DFT results

| Formula | Case | Theory | Remark | Calculated HOMO–LUMO gap of the doped supercell over the sampled k-points [eV] |
|---|---|---|---|---|
| 2H-MoS2 (P63/mmc) with Tc on 4.17% of the Mo sites (7.7×10²⁰ cm⁻³) | bulk layered crystal, periodic array of neutral dopants, at the undoped r2SCAN+rVV10 lattice, site symmetry mm2, no spin-orbit coupling | LAK on r2SCAN+rVV10 geometries | not checked against measurements; another form is close in energy, and other methods may prefer it | 0.292 |